Calculated properties

Task: estimate the PBEsol on HSE06 geometries result for a pair made of an yttrium substitutional on aluminum and a carbon substitutional on oxygen in sapphire (Al2O3) (charge +1, spin 1/2, about C1 symmetry, nucleus: O with 1 C at 1.54 Å and 3 Al at 1.88 to 2.07 Å, 1.54 Å from the atom with the most spin) (remark: a lower, rearranged state exists).
Answer: isotropic ¹⁷O hyperfine coupling a -1.00 MHz, axial ¹⁷O hyperfine coupling b (A∥ = a + 2b) -7.38 MHz, quadrupole coupling eQVzz/h of ¹⁷O -8.04 MHz and net spin on the atom (in its Voronoi cell) 0.036 electrons

Q: What does DD-PBE0 on HSE06 geometries give for a pair made of the oxygen vacancy and a strontium substitutional on hafnium in o-HfO2 [Pca21, No. 29] (charge +1, spin 1/2, on the O site with 3 Hf at a mean 2.10 Å, about C1 symmetry, nucleus: O with 3 Hf at 2.12 to 2.16 Å and 1 Sr at 2.72 Å, 2.66 Å from the atom with the most spin) (remark: this charge is never the stable one; the electron may be partly the host's own)?
A: The isotropic ¹⁷O hyperfine coupling a is -5.71 MHz, the axial ¹⁷O hyperfine coupling b (A∥ = a + 2b) is -3.77 MHz and the net spin on the atom (in its Voronoi cell) is 0.020 electrons.

Task: estimate the hybrid DFT (HSE06) result for Al on Zr's site next to Ge on Zr's site in monoclinic ZrO2 [P21/c] (charge 0, spin 1/2, about C1 symmetry, nucleus: O with 1 Al at 1.93 Å and 1 Zr at 2.21 Å, with the most spin) (remark: a lower, rearranged state exists).
Answer: isotropic ¹⁷O hyperfine coupling a -52.4 MHz, axial ¹⁷O hyperfine coupling b (A∥ = a + 2b) -124 MHz, quadrupole coupling eQVzz/h of ¹⁷O -14.0 MHz, field-gradient asymmetry η 0.44, net spin on the atom (in its Voronoi cell) 0.820 electrons and net s spin on the atom (in its PAW sphere) 0.013 electrons

Q: What does PBEsol on HSE06 geometries give for Sb on Hf's site in HfZrO4 [Pc] (polar orthorhombic phase, Hf and Zr in alternate (001) planes, charge 0, spin 1/2, about C1 symmetry, nucleus: O with 1 Hf at 2.06 Å and 2 Zr at 2.06 to 2.18 Å, 2.59 Å from the atom with the most spin) (remark: this charge is never the stable one)?
A: The isotropic ¹⁷O hyperfine coupling a is -25.5 MHz, the axial ¹⁷O hyperfine coupling b (A∥ = a + 2b) is -5.05 MHz, the quadrupole coupling eQVzz/h of ¹⁷O is -1.44 MHz and the net spin on the atom (in its Voronoi cell) is 0.044 electrons.